Calculated properties

* gas-phase ion-pair formation e⁻ + B(tBu)Cl2 → B(tBu)Cl⁺ + Cl⁻ + e⁻: r²SCAN-D4//ωB97X-D3(BJ) (remark: not checked against measurements) Eth (thermochemical, 0 K) 8.00 eV